cubic CuSe (copper(II) selenide) in Pa-3, no. 205 was studied in r²SCAN+rVV10, where its Cu EFG V$_{zz}$ equals 8.53 10²¹ V/m², its EFG asymmetry parameter η at Cu equals 0.00, its ν$_{NQR}$(⁶³Cu) equals 22.67 MHz and its quadrupolar coupling constant C$_Q$ of copper-63 equals 45.35 MHz. Within DFT-r2SCAN, delafossite CuO$_2$Y in R-3m, no. 166 (element: Cu) is found to have a Cu EFG V$_{zz}$ of -9.02 10²¹ V/m², an EFG asymmetry parameter η at Cu of 0.00, a quadrupolar coupling constant C$_Q$ of copper-63 of 48.00 MHz and a ν$_{NQR}$(⁶³Cu) of 24.00 MHz. tetragonal Cs$_2$CuRbS$_2$ in P4$_2$/mnm, no. 136 was studied in r²SCAN+rVV10, where its Cu EFG V$_{zz}$ equals -9.60 10²¹ V/m², its EFG asymmetry parameter η at Cu equals 0.05, its ν$_{NQR}$(⁶³Cu) equals 25.54 MHz and its quadrupolar coupling constant C$_Q$ of copper-63 equals 51.07 MHz. Within r²SCAN+rVV10, orthorhombic ClCuSe$_2$ in I2$_1$2$_1$2$_1$, no. 24 is found to have a Cu EFG V$_{zz}$ of 8.93 10²¹ V/m², an EFG asymmetry parameter η at Cu of 0.51, a ν$_{NQR}$(⁶³Cu) of 24.75 MHz and a quadrupolar coupling constant C$_Q$ of copper-63 of 47.48 MHz. Within r²SCAN+rVV10, tetragonal AgCu$_2$Ti$_6$ in I4/mmm, no. 139 (element: Cu) is found to have a Cu EFG V$_{zz}$ of -4.21 10²¹ V/m², an EFG asymmetry parameter η at Cu of 0.00, a quadrupolar coupling constant C$_Q$ of copper-63 of 22.41 MHz and a ν$_{NQR}$(⁶³Cu) of 11.20 MHz.